formula  symmetry  system  functional  result
SiC  P63mc  C on Si's site at the Si core of the Frank partial of vacancy type, 4H polytype, Burgers vector 1/4[0001], line along ⟨11-20⟩, fault plane (0001), lowest core structure found, one defect per 12.3 Å of line  DFT (r2SCAN)  d_min(C–X) in bulk, X = any neighboring atom, charge state 0 1.67 Å; Löwdin charge of C in the bulk, charge state 0 0.11 e; relaxation volume Ω_rel in the bulk for charge state 0 -9.8 Å^3
BN  F-43m  C on B's site at the perfect screw dislocation, Burgers vector 1/2⟨110⟩, line along ⟨110⟩, lowest-energy core found, one defect per 10.2 Å of dislocation line  DFT (r2SCAN)  nearest-neighbor distance of C at the dislocation core, charge state -1 1.38 Å; Löwdin charge on C at the dislocation core in charge state -1 0.22 e; core-centre distance of the minimum-energy site, charge -1 0.7 Å; Voronoi excess volume, before segregation, of its most favourable core site at charge -1 11.2 %